Computed values

Q: What does r²SCAN give for a Σ13(510) grain boundary in Mo with its tight atom taken out?
A: The segregation energy per defect is -2.94 eV, the boundary energy is 2.01 J/m², the excess volume is 0.218 Å and the specific resistance is 0.585 fΩ m².

Task: estimate the the mean of r²SCAN and BEEF-vdW result for O adsorbed on monolayer Tc on Re(0001).
Answer: O adsorption energy at 1/4 ML -3.70 eV, O adsorption energy from 1/4 to 1/2 ML -3.40 eV and energy of swapping the top two layers under oxygen 0.20 eV/atom